Relaxed structures from a DFT study of these cases:
- (ethylcyclopentadienyl)(pyrrolyl)ruthenium adsorbed on bare TiN(100)
- the reaction Ru(EtCp)(NC4H4) → C11H12NRu* + H* (by C-H scission, with the H going to the surface's N; Ru(EtCp)(NC4H4) = (ethylcyclopentadienyl)(pyrrolyl)ruthenium) on bare TiN(100)
- the reaction Ru(EtCp)(NC4H4) → Ru(EtCp)* + NC4H4* (Ru(EtCp)(NC4H4) = (ethylcyclopentadienyl)(pyrrolyl)ruthenium) on bare TiN(100)
- the reaction Ru(EtCp)(NC4H4) → C11H12NRu* + H* (by C-H scission, on the surface's metal atoms; Ru(EtCp)(NC4H4) = (ethylcyclopentadienyl)(pyrrolyl)ruthenium) on bare TiN(100)
- the reaction Ru(EtCp)(NC4H4) → Ru(NC4H4)* + EtCp* (Ru(EtCp)(NC4H4) = (ethylcyclopentadienyl)(pyrrolyl)ruthenium) on bare TiN(100)

They can include metastable forms and reference structures, such as a clean host or a free molecule. Learned potentials proposed many of the starting structures, and made any amorphous part.

A slab (C11H13N53RuTi52), relaxed in r2SCAN+rVV10 with the first 52 atoms held:
130
Lattice="10.77 0 0 0 10.77 0 0 0 27.5" pbc="T T F"
N 0 0 6
Ti 2.071 0.414 6
N 4.142 0.828 6
Ti 6.214 1.243 6
N 8.285 1.657 6
Ti 10.356 2.071 6
N 1.657 2.485 6
Ti 3.728 2.9 6
N 5.799 3.314 6
Ti 7.87 3.728 6
N 9.942 4.142 6
Ti 1.243 4.557 6
N 3.314 4.971 6
Ti 5.385 5.385 6
N 7.456 5.799 6
Ti 9.527 6.214 6
N 0.828 6.628 6
Ti 2.9 7.042 6
N 4.971 7.456 6
Ti 7.042 7.87 6
N 9.113 8.285 6
Ti 0.414 8.699 6
N 2.485 9.113 6
Ti 4.557 9.527 6
N 6.628 9.942 6
Ti 8.699 10.356 6
Ti 0 0 8.112
N 2.071 0.414 8.112
Ti 4.142 0.828 8.112
N 6.214 1.243 8.112
Ti 8.285 1.657 8.112
N 10.356 2.071 8.112
Ti 1.657 2.485 8.112
N 3.728 2.9 8.112
Ti 5.799 3.314 8.112
N 7.87 3.728 8.112
Ti 9.942 4.142 8.112
N 1.243 4.557 8.112
Ti 3.314 4.971 8.112
N 5.385 5.385 8.112
Ti 7.456 5.799 8.112
N 9.527 6.214 8.112
Ti 0.828 6.628 8.112
N 2.9 7.042 8.112
Ti 4.971 7.456 8.112
N 7.042 7.87 8.112
Ti 9.113 8.285 8.112
N 0.414 8.699 8.112
Ti 2.485 9.113 8.112
N 4.557 9.527 8.112
Ti 6.628 9.942 8.112
N 8.699 10.356 8.112
Ti 2.073 0.413 10.227
N 4.143 0.828 10.24
Ti 6.214 1.243 10.226
N 8.286 1.654 10.242
Ti 10.357 2.067 10.223
N 1.657 2.485 10.241
Ti 3.728 2.9 10.227
N 5.8 3.315 10.242
Ti 7.871 3.732 10.223
N 9.941 4.145 10.242
Ti 1.241 4.556 10.227
N 3.313 4.971 10.241
Ti 5.385 5.387 10.231
N 7.457 5.8 10.242
Ti 9.524 6.233 10.238
N 0.826 6.628 10.242
Ti 2.895 7.043 10.223
N 4.973 7.456 10.234
Ti 7.061 7.874 10.233
N 9.113 8.285 10.243
Ti 0.394 8.696 10.237
N 2.482 9.112 10.243
Ti 4.561 9.526 10.229
N 6.63 9.942 10.239
Ti 8.702 10.337 10.239
N 0 10.768 10.243
Ti 0.006 0.003 12.236
Ti 4.144 0.831 12.236
Ti 8.285 1.663 12.232
Ti 1.657 2.486 12.236
Ti 5.8 3.312 12.236
Ti 9.942 4.137 12.233
Ti 3.313 4.971 12.236
Ti 7.455 5.799 12.236
Ti 0.834 6.628 12.236
Ti 4.969 7.453 12.225
Ti 2.485 9.112 12.235
Ti 6.627 9.943 12.233
Ti 9.105 8.285 12.343
N 2.073 0.415 12.395
N 6.213 1.246 12.39
N 10.357 2.072 12.396
N 3.729 2.899 12.396
N 7.871 3.727 12.396
N 1.244 4.556 12.396
N 5.384 5.385 12.4
N 9.529 6.201 12.388
N 2.899 7.041 12.391
N 7.027 7.867 12.361
N 0.431 8.703 12.381
N 4.557 9.528 12.396
N 8.695 10.368 12.39
N 9.164 8.3 14.59
H 5.16 8.561 14.614
H 5.819 5.954 14.959
H 9.689 6.265 14.972
H 8.848 10.378 14.974
H 4.629 0.003 15.067
H 6.348 0.312 15.3
C 9.528 7.241 15.404
C 9.08 9.417 15.407
C 5.507 8.097 15.53
C 5.863 6.726 15.715
C 5.374 0.339 15.795
H 5.149 1.378 16.043
Ru 7.615 7.972 16.133
C 9.705 7.683 16.742
C 9.417 9.078 16.742
C 5.684 8.792 16.765
C 5.359 10.227 17.036
C 6.262 6.563 17.074
H 6.593 5.643 17.531
H 4.364 10.27 17.498
H 10.014 7.08 17.579
H 9.462 9.754 17.581
C 6.163 7.835 17.718
H 6.057 10.614 17.785
H 6.393 8.043 18.753

A slab (C11H13N53RuTi52), relaxed in r2SCAN+rVV10 with the first 52 atoms held:
130
Lattice="10.77 0 0 0 10.77 0 0 0 27.5" pbc="T T F"
N 0 0 6
Ti 2.071 0.414 6
N 4.142 0.828 6
Ti 6.214 1.243 6
N 8.285 1.657 6
Ti 10.356 2.071 6
N 1.657 2.485 6
Ti 3.728 2.9 6
N 5.799 3.314 6
Ti 7.87 3.728 6
N 9.942 4.142 6
Ti 1.243 4.557 6
N 3.314 4.971 6
Ti 5.385 5.385 6
N 7.456 5.799 6
Ti 9.527 6.214 6
N 0.828 6.628 6
Ti 2.9 7.042 6
N 4.971 7.456 6
Ti 7.042 7.87 6
N 9.113 8.285 6
Ti 0.414 8.699 6
N 2.485 9.113 6
Ti 4.557 9.527 6
N 6.628 9.942 6
Ti 8.699 10.356 6
Ti 0 0 8.112
N 2.071 0.414 8.112
Ti 4.142 0.828 8.112
N 6.214 1.243 8.112
Ti 8.285 1.657 8.112
N 10.356 2.071 8.112
Ti 1.657 2.485 8.112
N 3.728 2.9 8.112
Ti 5.799 3.314 8.112
N 7.87 3.728 8.112
Ti 9.942 4.142 8.112
N 1.243 4.557 8.112
Ti 3.314 4.971 8.112
N 5.385 5.385 8.112
Ti 7.456 5.799 8.112
N 9.527 6.214 8.112
Ti 0.828 6.628 8.112
N 2.9 7.042 8.112
Ti 4.971 7.456 8.112
N 7.042 7.87 8.112
Ti 9.113 8.285 8.112
N 0.414 8.699 8.112
Ti 2.485 9.113 8.112
N 4.557 9.527 8.112
Ti 6.628 9.942 8.112
N 8.699 10.356 8.112
Ti 2.074 0.412 10.226
N 4.144 0.827 10.241
Ti 6.215 1.242 10.227
N 8.286 1.653 10.243
Ti 10.356 2.07 10.222
N 1.656 2.485 10.241
Ti 3.728 2.899 10.224
N 5.8 3.314 10.24
Ti 7.871 3.731 10.222
N 9.94 4.146 10.243
Ti 1.241 4.56 10.232
N 3.313 4.971 10.238
Ti 5.382 5.388 10.227
N 7.456 5.8 10.24
Ti 9.525 6.234 10.237
N 0.826 6.629 10.236
Ti 2.894 7.043 10.23
N 4.974 7.457 10.242
Ti 7.061 7.874 10.24
N 9.113 8.285 10.243
Ti 0.396 8.693 10.238
N 2.483 9.112 10.238
Ti 4.561 9.524 10.227
N 6.63 9.941 10.245
Ti 8.702 10.335 10.238
N 0.001 10.769 10.239
Ti 0.004 0.006 12.227
Ti 4.143 0.829 12.236
Ti 8.285 1.659 12.235
Ti 1.658 2.485 12.236
Ti 5.8 3.311 12.236
Ti 9.94 4.141 12.235
Ti 3.318 4.967 12.229
Ti 7.453 5.793 12.229
Ti 0.821 6.632 12.238
Ti 4.968 7.456 12.239
Ti 2.488 9.114 12.231
Ti 6.629 9.942 12.239
Ti 9.12 8.281 12.347
N 2.073 0.417 12.395
N 6.214 1.243 12.394
N 10.357 2.072 12.396
N 3.729 2.899 12.393
N 7.869 3.727 12.394
N 1.243 4.554 12.394
N 5.383 5.382 12.398
N 9.526 6.199 12.382
N 2.9 7.04 12.387
N 7.029 7.864 12.386
N 0.427 8.706 12.381
N 4.556 9.528 12.395
N 8.699 10.372 12.382
H 1.54 5.912 14.505
N 9.102 8.321 14.592
H 2.444 8.648 14.735
H 7.774 6.69 15.021
H 4.209 6.881 14.998
H 10.255 10.094 14.971
H 4.871 8.511 15.238
C 8.331 7.522 15.422
C 9.634 9.318 15.394
C 1.273 6.191 15.518
C 4.186 7.763 15.647
C 2.765 8.321 15.732
H 10.669 4.527 16.105
C 1.782 7.316 16.241
Ru 10.365 7.442 16.186
C 0.424 5.431 16.374
H 2.742 9.21 16.368
H 4.551 7.459 16.631
C 8.328 8.036 16.746
C 9.164 9.189 16.728
C 0.405 6.077 17.649
C 1.244 7.233 17.566
H 7.787 7.633 17.587
H 9.39 9.846 17.553
H 1.438 7.935 18.364
H 10.628 5.751 18.52

A slab (C11H13N53RuTi52), relaxed in r2SCAN+rVV10 with the first 52 atoms held:
130
Lattice="10.77 0 0 0 10.77 0 0 0 27.5" pbc="T T F"
N 0 0 6
Ti 2.071 0.414 6
N 4.142 0.828 6
Ti 6.214 1.243 6
N 8.285 1.657 6
Ti 10.356 2.071 6
N 1.657 2.485 6
Ti 3.728 2.9 6
N 5.799 3.314 6
Ti 7.87 3.728 6
N 9.942 4.142 6
Ti 1.243 4.557 6
N 3.314 4.971 6
Ti 5.385 5.385 6
N 7.456 5.799 6
Ti 9.527 6.214 6
N 0.828 6.628 6
Ti 2.9 7.042 6
N 4.971 7.456 6
Ti 7.042 7.87 6
N 9.113 8.285 6
Ti 0.414 8.699 6
N 2.485 9.113 6
Ti 4.557 9.527 6
N 6.628 9.942 6
Ti 8.699 10.356 6
Ti 0 0 8.112
N 2.071 0.414 8.112
Ti 4.142 0.828 8.112
N 6.214 1.243 8.112
Ti 8.285 1.657 8.112
N 10.356 2.071 8.112
Ti 1.657 2.485 8.112
N 3.728 2.9 8.112
Ti 5.799 3.314 8.112
N 7.87 3.728 8.112
Ti 9.942 4.142 8.112
N 1.243 4.557 8.112
Ti 3.314 4.971 8.112
N 5.385 5.385 8.112
Ti 7.456 5.799 8.112
N 9.527 6.214 8.112
Ti 0.828 6.628 8.112
N 2.9 7.042 8.112
Ti 4.971 7.456 8.112
N 7.042 7.87 8.112
Ti 9.113 8.285 8.112
N 0.414 8.699 8.112
Ti 2.485 9.113 8.112
N 4.557 9.527 8.112
Ti 6.628 9.942 8.112
N 8.699 10.356 8.112
Ti 2.07 0.406 10.226
N 4.14 0.83 10.242
Ti 6.212 1.244 10.229
N 8.285 1.66 10.242
Ti 10.356 2.079 10.23
N 1.655 2.492 10.244
Ti 3.723 2.916 10.235
N 5.795 3.316 10.245
Ti 7.865 3.732 10.229
N 9.943 4.145 10.247
Ti 1.249 4.6 10.228
N 3.311 4.972 10.247
Ti 5.36 5.383 10.233
N 7.46 5.8 10.249
Ti 9.571 6.221 10.227
N 0.83 6.627 10.24
Ti 2.861 7.023 10.231
N 4.965 7.453 10.244
Ti 7.052 7.868 10.226
N 9.117 8.284 10.234
Ti 0.423 8.659 10.232
N 2.486 9.108 10.243
Ti 4.557 9.523 10.229
N 6.63 9.94 10.241
Ti 8.703 10.358 10.231
N 0.003 10.764 10.246
Ti 10.768 0.015 12.236
Ti 4.14 0.826 12.236
Ti 8.285 1.66 12.239
Ti 1.66 2.469 12.228
Ti 5.793 3.319 12.243
Ti 9.943 4.146 12.244
Ti 7.443 5.797 12.235
Ti 4.988 7.459 12.229
Ti 9.121 8.279 12.227
Ti 2.484 9.114 12.241
Ti 6.629 9.94 12.237
N 1.231 4.534 12.312
Ti 3.302 4.977 12.347
N 2.914 7.061 12.318
N 2.068 0.411 12.389
N 6.213 1.243 12.39
N 10.356 2.074 12.396
N 3.723 2.891 12.385
N 7.868 3.732 12.394
N 5.388 5.392 12.386
N 9.52 6.212 12.36
N 7.047 7.87 12.389
N 0.413 8.704 12.357
N 4.56 9.525 12.392
N 8.702 10.357 12.391
Ti 0.84 6.615 12.756
N 2.937 5.217 14.517
H 9.546 7.949 14.566
H 0.434 9.934 14.842
H 4.11 6.962 14.924
H 1.839 3.432 14.964
Ru 1.158 6.366 15.007
H 2.826 9.194 14.953
C 3.507 6.169 15.343
C 2.321 4.314 15.363
C 10.153 7.52 15.352
H 2.644 0.08 15.574
H 9.193 5.537 15.728
C 2.383 9.803 15.749
C 0.873 9.607 15.792
C 9.952 6.261 15.989
C 0.433 8.197 16.045
H 0.446 10.253 16.569
C 2.74 4.549 16.703
C 3.483 5.711 16.691
H 2.852 9.482 16.682
C 10.678 6.304 17.253
C 0.656 7.451 17.286
H 3.894 6.236 17.54
H 2.443 3.972 17.565
H 10.707 5.502 17.976
H 1.38 7.72 18.041

A slab (C11H13N53RuTi52), relaxed in r2SCAN+rVV10 with the first 52 atoms held:
130
Lattice="10.77 0 0 0 10.77 0 0 0 27.5" pbc="T T F"
N 0 0 6
Ti 2.071 0.414 6
N 4.142 0.828 6
Ti 6.214 1.243 6
N 8.285 1.657 6
Ti 10.356 2.071 6
N 1.657 2.485 6
Ti 3.728 2.9 6
N 5.799 3.314 6
Ti 7.87 3.728 6
N 9.942 4.142 6
Ti 1.243 4.557 6
N 3.314 4.971 6
Ti 5.385 5.385 6
N 7.456 5.799 6
Ti 9.527 6.214 6
N 0.828 6.628 6
Ti 2.9 7.042 6
N 4.971 7.456 6
Ti 7.042 7.87 6
N 9.113 8.285 6
Ti 0.414 8.699 6
N 2.485 9.113 6
Ti 4.557 9.527 6
N 6.628 9.942 6
Ti 8.699 10.356 6
Ti 0 0 8.112
N 2.071 0.414 8.112
Ti 4.142 0.828 8.112
N 6.214 1.243 8.112
Ti 8.285 1.657 8.112
N 10.356 2.071 8.112
Ti 1.657 2.485 8.112
N 3.728 2.9 8.112
Ti 5.799 3.314 8.112
N 7.87 3.728 8.112
Ti 9.942 4.142 8.112
N 1.243 4.557 8.112
Ti 3.314 4.971 8.112
N 5.385 5.385 8.112
Ti 7.456 5.799 8.112
N 9.527 6.214 8.112
Ti 0.828 6.628 8.112
N 2.9 7.042 8.112
Ti 4.971 7.456 8.112
N 7.042 7.87 8.112
Ti 9.113 8.285 8.112
N 0.414 8.699 8.112
Ti 2.485 9.113 8.112
N 4.557 9.527 8.112
Ti 6.628 9.942 8.112
N 8.699 10.356 8.112
N 0.001 -0.001 10.237
Ti 2.074 0.412 10.223
N 4.144 0.827 10.24
Ti 6.214 1.242 10.227
N 8.286 1.653 10.241
Ti 10.355 2.073 10.224
N 1.656 2.486 10.24
Ti 3.727 2.9 10.225
N 5.8 3.315 10.241
Ti 7.874 3.731 10.225
N 9.94 4.147 10.238
Ti 1.237 4.56 10.237
N 3.312 4.972 10.241
Ti 5.382 5.386 10.224
N 7.456 5.801 10.24
Ti 9.527 6.23 10.241
N 0.826 6.628 10.24
Ti 2.893 7.042 10.23
N 4.974 7.457 10.245
Ti 7.063 7.875 10.238
N 9.113 8.284 10.242
Ti 0.395 8.691 10.235
N 2.483 9.112 10.242
Ti 4.562 9.526 10.223
N 6.63 9.941 10.244
Ti 8.701 10.336 10.236
Ti 0.004 0.005 12.224
Ti 4.144 0.827 12.236
Ti 8.284 1.658 12.232
Ti 1.661 2.482 12.232
Ti 5.799 3.312 12.236
Ti 9.937 4.139 12.24
Ti 3.319 4.971 12.236
Ti 7.45 5.795 12.228
Ti 0.823 6.634 12.242
Ti 4.968 7.457 12.237
Ti 2.486 9.116 12.233
Ti 6.628 9.941 12.239
Ti 9.121 8.283 12.345
N 2.073 0.416 12.394
N 6.214 1.243 12.394
N 10.357 2.069 12.388
N 3.729 2.899 12.393
N 7.867 3.726 12.392
N 1.244 4.553 12.394
N 5.383 5.383 12.395
N 9.525 6.2 12.383
N 2.899 7.042 12.401
N 7.029 7.864 12.387
N 0.427 8.707 12.376
N 4.557 9.528 12.396
N 8.699 10.371 12.377
H 1.181 5.454 14.581
N 9.135 8.35 14.584
H 10.602 3.502 14.771
H 10.284 10.136 14.913
H 9.192 4.558 15.004
H 7.835 6.714 15.068
H 2.475 7.733 15.216
C 8.401 7.551 15.446
C 9.683 9.36 15.359
C 9.802 3.777 15.467
C 1.147 5.964 15.538
H 9.177 2.892 15.598
C 1.841 7.165 15.881
Ru 10.459 7.496 16.15
C 0.423 5.508 16.683
C 9.259 9.238 16.709
C 10.381 4.256 16.793
C 8.436 8.076 16.764
H 0.246 3.467 17.215
C 1.558 7.458 17.247
H 9.577 4.421 17.517
H 9.505 9.905 17.52
H 7.926 7.676 17.626
C 0.679 6.442 17.74
H 1.927 8.304 17.806
H 0.28 6.378 18.742

A slab (C11H13N53RuTi52), relaxed in r2SCAN+rVV10 with the first 52 atoms held:
130
Lattice="10.77 0 0 0 10.77 0 0 0 27.5" pbc="T T F"
N 0 0 6
Ti 2.071 0.414 6
N 4.142 0.828 6
Ti 6.214 1.243 6
N 8.285 1.657 6
Ti 10.356 2.071 6
N 1.657 2.485 6
Ti 3.728 2.9 6
N 5.799 3.314 6
Ti 7.87 3.728 6
N 9.942 4.142 6
Ti 1.243 4.557 6
N 3.314 4.971 6
Ti 5.385 5.385 6
N 7.456 5.799 6
Ti 9.527 6.214 6
N 0.828 6.628 6
Ti 2.9 7.042 6
N 4.971 7.456 6
Ti 7.042 7.87 6
N 9.113 8.285 6
Ti 0.414 8.699 6
N 2.485 9.113 6
Ti 4.557 9.527 6
N 6.628 9.942 6
Ti 8.699 10.356 6
Ti 0 0 8.112
N 2.071 0.414 8.112
Ti 4.142 0.828 8.112
N 6.214 1.243 8.112
Ti 8.285 1.657 8.112
N 10.356 2.071 8.112
Ti 1.657 2.485 8.112
N 3.728 2.9 8.112
Ti 5.799 3.314 8.112
N 7.87 3.728 8.112
Ti 9.942 4.142 8.112
N 1.243 4.557 8.112
Ti 3.314 4.971 8.112
N 5.385 5.385 8.112
Ti 7.456 5.799 8.112
N 9.527 6.214 8.112
Ti 0.828 6.628 8.112
N 2.9 7.042 8.112
Ti 4.971 7.456 8.112
N 7.042 7.87 8.112
Ti 9.113 8.285 8.112
N 0.414 8.699 8.112
Ti 2.485 9.113 8.112
N 4.557 9.527 8.112
Ti 6.628 9.942 8.112
N 8.699 10.356 8.112
N 0.001 0 10.247
Ti 2.058 0.412 10.242
N 4.139 0.828 10.234
Ti 6.212 1.242 10.23
N 8.286 1.657 10.243
Ti 10.361 2.052 10.238
N 1.657 2.484 10.242
Ti 3.73 2.893 10.23
N 5.801 3.313 10.24
Ti 7.872 3.728 10.226
N 9.943 4.139 10.242
Ti 1.243 4.554 10.222
N 3.314 4.97 10.242
Ti 5.385 5.383 10.225
N 7.457 5.799 10.24
Ti 9.528 6.217 10.224
N 0.828 6.631 10.242
Ti 2.899 7.043 10.225
N 4.969 7.458 10.242
Ti 7.04 7.871 10.225
N 9.113 8.286 10.235
Ti 0.411 8.717 10.237
N 2.483 9.113 10.243
Ti 4.55 9.534 10.228
N 6.63 9.942 10.242
Ti 8.718 10.36 10.233
Ti 4.141 0.832 12.245
Ti 8.285 1.657 12.235
Ti 1.657 2.492 12.233
Ti 5.801 3.317 12.234
Ti 9.939 4.147 12.233
Ti 3.315 4.973 12.236
Ti 7.456 5.799 12.235
Ti 0.829 6.624 12.233
Ti 4.972 7.455 12.236
Ti 9.105 8.283 12.226
Ti 2.489 9.109 12.237
Ti 6.626 9.939 12.231
Ti 0.017 10.764 12.344
N 2.081 0.417 12.386
N 6.218 1.245 12.391
N 10.355 2.084 12.39
N 3.729 2.905 12.39
N 7.87 3.73 12.394
N 1.244 4.558 12.395
N 5.386 5.386 12.394
N 9.527 6.213 12.399
N 2.901 7.04 12.397
N 7.04 7.87 12.394
N 0.417 8.685 12.381
N 4.559 9.524 12.392
N 8.681 10.351 12.362
H 4.878 0.741 14.551
N 10.494 10.674 14.603
H 3.151 1.188 14.753
H 10.039 8.585 14.766
H 3.486 9.484 14.997
H 10.459 1.985 15.099
C 9.909 9.567 15.199
C 4.035 0.781 15.253
C 10.155 0.992 15.392
C 3.75 10.168 15.812
H 4.334 1.487 16.03
H 4.669 9.755 16.249
C 9.148 9.952 16.335
C 9.309 0.591 16.46
Ru 0.499 10.385 16.66
H 2.13 7.971 16.9
C 2.688 10.135 16.862
H 8.565 9.3 16.966
H 8.872 1.235 17.206
C 2.009 8.961 17.316
H 2.562 1.482 17.583
C 2.243 0.456 17.673
C 1.166 9.319 18.411
C 1.306 10.725 18.63
H 0.528 8.651 18.969
H 0.797 0.533 19.386

A slab (C11H13N53RuTi52), relaxed in r2SCAN+rVV10 with the first 52 atoms held:
130
Lattice="10.77 0 0 0 10.77 0 0 0 27.5" pbc="T T F"
N 0 0 6
Ti 2.071 0.414 6
N 4.142 0.828 6
Ti 6.214 1.243 6
N 8.285 1.657 6
Ti 10.356 2.071 6
N 1.657 2.485 6
Ti 3.728 2.9 6
N 5.799 3.314 6
Ti 7.87 3.728 6
N 9.942 4.142 6
Ti 1.243 4.557 6
N 3.314 4.971 6
Ti 5.385 5.385 6
N 7.456 5.799 6
Ti 9.527 6.214 6
N 0.828 6.628 6
Ti 2.9 7.042 6
N 4.971 7.456 6
Ti 7.042 7.87 6
N 9.113 8.285 6
Ti 0.414 8.699 6
N 2.485 9.113 6
Ti 4.557 9.527 6
N 6.628 9.942 6
Ti 8.699 10.356 6
Ti 0 0 8.112
N 2.071 0.414 8.112
Ti 4.142 0.828 8.112
N 6.214 1.243 8.112
Ti 8.285 1.657 8.112
N 10.356 2.071 8.112
Ti 1.657 2.485 8.112
N 3.728 2.9 8.112
Ti 5.799 3.314 8.112
N 7.87 3.728 8.112
Ti 9.942 4.142 8.112
N 1.243 4.557 8.112
Ti 3.314 4.971 8.112
N 5.385 5.385 8.112
Ti 7.456 5.799 8.112
N 9.527 6.214 8.112
Ti 0.828 6.628 8.112
N 2.9 7.042 8.112
Ti 4.971 7.456 8.112
N 7.042 7.87 8.112
Ti 9.113 8.285 8.112
N 0.414 8.699 8.112
Ti 2.485 9.113 8.112
N 4.557 9.527 8.112
Ti 6.628 9.942 8.112
N 8.699 10.356 8.112
Ti 2.069 0.407 10.228
N 4.143 0.825 10.239
Ti 6.216 1.237 10.228
N 8.283 1.658 10.246
Ti 10.353 2.064 10.22
N 1.656 2.482 10.24
Ti 3.727 2.892 10.222
N 5.802 3.313 10.24
Ti 7.88 3.74 10.213
Ti 1.232 4.56 10.22
N 3.313 4.969 10.24
Ti 5.387 5.388 10.215
Ti 2.899 7.046 10.218
N 4.977 7.46 10.246
Ti 7.066 7.874 10.233
Ti 0.388 8.691 10.231
N 2.481 9.112 10.246
Ti 4.566 9.53 10.233
N 6.629 9.94 10.245
Ti 8.7 10.334 10.199
N 10.769 10.767 10.246
N 9.942 4.142 10.263
N 7.454 5.802 10.274
Ti 9.522 6.234 10.289
N 0.83 6.63 10.271
N 9.112 8.287 10.281
Ti 4.146 0.821 12.237
Ti 1.668 2.471 12.23
Ti 5.796 3.302 12.229
Ti 3.32 4.962 12.231
N 9.526 6.216 12.249
Ti 4.962 7.464 12.236
Ti 2.494 9.126 12.236
N 8.689 10.4 12.207
Ti 10.744 0.002 12.262
Ti 8.276 1.656 12.257
N 7.85 3.698 12.338
Ti 9.95 4.097 12.331
N 1.278 4.531 12.329
Ti 7.421 5.788 12.335
Ti 0.864 6.637 12.331
N 7.03 7.871 12.347
Ti 6.647 9.962 12.276
N 2.073 0.408 12.395
N 6.206 1.25 12.372
N 10.358 2.077 12.385
N 3.726 2.895 12.389
N 5.387 5.384 12.402
N 2.899 7.041 12.396
N 0.422 8.711 12.354
N 4.56 9.525 12.399
Ti 9.109 8.27 12.541
Ru 9.621 6.009 14.129
N 8.861 9.234 14.515
H 6.744 9.11 14.727
C 7.621 9.746 14.782
H 0.049 10.025 14.779
C 9.75 10.216 14.831
H 2.035 4.753 15.009
C 7.718 0.287 15.266
C 9.09 0.591 15.295
H 2.177 6.464 15.394
H 10.402 3.496 15.523
H 6.903 0.91 15.605
H 9.548 1.493 15.67
C 10.126 4.52 15.729
C 1.763 5.515 15.75
C 0.272 5.614 15.818
H 7.902 4.427 15.951
C 8.809 5.013 15.961
C 10.275 6.783 16.125
C 8.904 6.416 16.21
H 10.669 7.78 16.251
H 8.084 7.088 16.406
H 3.465 5.082 17.034
C 2.378 5.154 17.105
H 1.994 4.197 17.461
H 2.133 5.909 17.854

A slab (C11H13N53RuTi52), relaxed in r2SCAN+rVV10 with the first 52 atoms held:
130
Lattice="10.77 0 0 0 10.77 0 0 0 27.5" pbc="T T F"
N 0 0 6
Ti 2.071 0.414 6
N 4.142 0.828 6
Ti 6.214 1.243 6
N 8.285 1.657 6
Ti 10.356 2.071 6
N 1.657 2.485 6
Ti 3.728 2.9 6
N 5.799 3.314 6
Ti 7.87 3.728 6
N 9.942 4.142 6
Ti 1.243 4.557 6
N 3.314 4.971 6
Ti 5.385 5.385 6
N 7.456 5.799 6
Ti 9.527 6.214 6
N 0.828 6.628 6
Ti 2.9 7.042 6
N 4.971 7.456 6
Ti 7.042 7.87 6
N 9.113 8.285 6
Ti 0.414 8.699 6
N 2.485 9.113 6
Ti 4.557 9.527 6
N 6.628 9.942 6
Ti 8.699 10.356 6
Ti 0 0 8.112
N 2.071 0.414 8.112
Ti 4.142 0.828 8.112
N 6.214 1.243 8.112
Ti 8.285 1.657 8.112
N 10.356 2.071 8.112
Ti 1.657 2.485 8.112
N 3.728 2.9 8.112
Ti 5.799 3.314 8.112
N 7.87 3.728 8.112
Ti 9.942 4.142 8.112
N 1.243 4.557 8.112
Ti 3.314 4.971 8.112
N 5.385 5.385 8.112
Ti 7.456 5.799 8.112
N 9.527 6.214 8.112
Ti 0.828 6.628 8.112
N 2.9 7.042 8.112
Ti 4.971 7.456 8.112
N 7.042 7.87 8.112
Ti 9.113 8.285 8.112
N 0.414 8.699 8.112
Ti 2.485 9.113 8.112
N 4.557 9.527 8.112
Ti 6.628 9.942 8.112
N 8.699 10.356 8.112
N 0.002 0 10.237
Ti 2.084 0.408 10.226
Ti 6.201 1.234 10.219
N 8.282 1.655 10.238
Ti 10.357 2.066 10.221
N 1.66 2.485 10.241
Ti 3.738 2.896 10.222
Ti 7.858 3.733 10.222
N 9.941 4.142 10.24
Ti 1.246 4.563 10.213
Ti 9.528 6.22 10.217
N 0.832 6.633 10.246
Ti 2.912 7.05 10.234
Ti 7.026 7.864 10.229
N 9.112 8.286 10.244
Ti 0.425 8.705 10.235
Ti 4.55 9.523 10.197
Ti 8.697 10.35 10.222
N 4.142 0.826 10.257
N 5.799 3.311 10.265
N 3.311 4.972 10.275
Ti 5.379 5.398 10.288
N 7.458 5.802 10.271
N 4.969 7.459 10.278
N 2.486 9.113 10.256
N 6.626 9.938 10.252
Ti 8.294 1.645 12.226
Ti 1.657 2.479 12.227
Ti 9.948 4.135 12.229
N 5.384 5.388 12.235
Ti 0.822 6.642 12.239
Ti 9.114 8.303 12.239
N 4.558 9.536 12.221
Ti 0.001 10.767 12.23
N 2.048 0.435 12.33
Ti 4.14 0.801 12.335
N 3.709 2.869 12.348
Ti 5.798 3.268 12.325
N 7.903 3.707 12.339
Ti 3.282 4.971 12.338
Ti 7.489 5.81 12.334
N 2.879 7.043 12.341
N 7.056 7.885 12.35
Ti 2.514 9.129 12.311
Ti 6.601 9.936 12.268
N 6.221 1.256 12.364
N 10.353 2.07 12.388
N 1.247 4.558 12.399
N 9.525 6.213 12.398
Ti 4.964 7.487 12.421
N 0.416 8.704 12.403
N 8.699 10.355 12.376
Ru 5.455 5.238 14.119
H 7.183 0.693 14.728
C 4.263 0.176 14.814
C 3.171 10.024 14.793
H 2.124 10.295 14.834
C 3.694 8.725 14.894
H 8.007 9.031 14.854
H 4.164 1.24 15.012
H 3.123 7.809 14.962
C 5.108 8.826 15.011
C 5.46 10.19 15.008
H 5.777 8.002 15.223
H 6.041 2.628 15.51
C 6.792 10.734 15.454
C 5.837 3.668 15.712
H 7.862 4.655 15.718
C 7.841 9.663 15.733
C 6.789 4.72 15.811
H 3.615 3.769 16.004
C 4.574 4.263 15.978
H 8.796 10.116 16.007
N 6.182 5.914 16.138
C 4.834 5.636 16.228
H 6.633 0.542 16.373
H 4.136 6.408 16.513
H 7.524 9.002 16.54
